* Ga2GeIn2Te5 [R3m], -1.5% biaxial strain in the (0001) plane: LDA density of states within about 0.2 eV of the Fermi level 0.418 states/eV per atom